crystal	space group	system	method	remark	result
iron pyrite (FeS2)	-	neutral Fe monovacancy (V_{Fe}), 24-atom supercell	DFT (PBE)	-	net spin magnetisation per cell 2 Bohr magnetons; maximum site-projected spin moment 0.299 Bohr magnetons
zincblende GeC	F-43m	P-for-Ge substitution (P_{Ge}), substitution level 1/16	DFT (PBEsol)	doubtful	net spin magnetisation per cell 0.304 Bohr magnetons; maximum site-projected spin moment 0.005 Bohr magnetons
SnPbTe2	P4/nmm	neutral antisite Pb on the Te sublattice (Pb_{Te}) (next to 5 Pb and 1 Sn), 32-atom supercell	DFT (r2SCAN)	doubtful: the moment doesn't fit the electron count, so bands are partly filled on this k-mesh	net spin magnetisation per cell 0.815 Bohr magnetons; maximum site-projected spin moment 0.199 Bohr magnetons
argutite (GeO2)	-	neutral F interstitial defect (F_{i}), 24-atom supercell	PBE+D3(BJ)	-	net spin magnetisation per cell 1 Bohr magnetons; maximum site-projected spin moment 0.695 Bohr magnetons
CaMg4O5	R-3m	neutral Ca monovacancy (V_{Ca}), 40-atom supercell	DFT (LDA)	doubtful: the moment doesn't fit the electron count, so bands are partly filled on this k-mesh	net spin magnetisation per cell 1.854 Bohr magnetons; maximum site-projected spin moment 0.202 Bohr magnetons
TaPO5	C2/c	Sn-for-P substitution (Sn_{P}), substitution level 1/4	mBJ	-	net spin magnetisation per cell 1 Bohr magnetons; maximum site-projected spin moment 0.781 Bohr magnetons
A-La2O3	-	neutral Cu interstitial defect (Cu_{i}), 30-atom supercell	r²SCAN0	doubtful	net spin magnetisation per cell 1 Bohr magnetons
ilmenite-type MnSnO3	-	neutral interstitial O (O_{i}), 40-atom supercell	vdW-DF-C09	doubtful: the k-mesh, or the interpolation on it, may be too coarse	net spin magnetisation per cell 0.074 Bohr magnetons
BaSrHfZrO6	P4/mmm	neutral Sr vacancy (site 1 of 2), 40-atom cell	DFT (PBEsol)	-	net spin magnetisation per cell 0.091 Bohr magnetons; maximum site-projected spin moment 0.008 Bohr magnetons
ordered Sn0.5Si0.5O2	Cmmm	Bi-for-Si substitution (Bi_{Si}), substitution level 1/4	DFT (LDA)	doubtful	net spin magnetisation per cell 0.122 Bohr magnetons; maximum site-projected spin moment 0.038 Bohr magnetons
ZrGe2Si3N8	Pm	neutral N monovacancy (V_{N}) (site 1 of 8), 42-atom supercell	DFT (PBEsol)	-	net spin magnetisation per cell 1 Bohr magnetons; maximum site-projected spin moment 0.101 Bohr magnetons
CrSiTe3	R-3	P-for-Te substitution (P_{Te}), substitution level 1/18	DFT (LDA)	-	net spin magnetisation per cell 17.03 Bohr magnetons; maximum site-projected spin moment 3.451 Bohr magnetons
LuTaO4	P2/c	Ir-for-Ta substitution (Ir_{Ta}), substitution level 1/4	DFT (r2SCAN)	-	net spin magnetisation per cell 2 Bohr magnetons; maximum site-projected spin moment 1.140 Bohr magnetons
ferroelectric NaNO2	-	neutral interstitial Na (Na_{i}), 32-atom supercell	DFT (PBEsol)	-	net spin magnetisation per cell 0.998 Bohr magnetons; maximum site-projected spin moment 0.085 Bohr magnetons
ordered Si2.5Ge0.5N4	Pm	neutral N monovacancy (V_{N}) (site 2 of 8), 28-atom supercell	DFT (PBEsol)	-	net spin magnetisation per cell 1 Bohr magnetons; maximum site-projected spin moment 0.094 Bohr magnetons
wurtzite AlN	-	Se-for-N substitution (Se_{N}), 1-in-18 doping, with +0.75% equibiaxial strain parallel to (0001)	PBE+D4	doubtful	net spin magnetisation per cell 0.000 Bohr magnetons; maximum site-projected spin moment 0.000 Bohr magnetons